Computed values

crystal  space group  theory  density of states N(E) averaged over approximately EF ± 0.4 eV [states/eV per atom]
Pt2Zn3Sn2  P63/mmc  WC  0.269